When a regular Hf-O bond near the interface of crystalline monoclinic HfO₂(001) on amorphous SiO₂ (0.3 Å into the monoclinic HfO2 from interface 1, total charge 0, reaction: Hf-O + H2S → Hf-SH + H-O) is calculated with RPBE (remark: one path at one site in one model; not checked against measurements), the EIS relative to neutral site + H₂S(g) is 1.41 eV, the ΔETS vs. neutral site + H₂S(g) is 1.96 eV and the energy change from the isolated neutral site and gaseous H₂S to the final state is 1.52 eV.